Calculated properties

GaN (space group P63mc, No. 186), B_Ga at a c-type screw threading dislocation, b = [0001], line direction [0001], lowest-energy core found, one defect every 10.4 Å along the line by r2SCAN -> distance from B to its nearest atom (in the bulk, charge 0) 1.66 Å, Löwdin charge of B (in the bulk, charge 0) 0.41 e, relaxation volume (in the bulk, charge 0) -13.2 Å³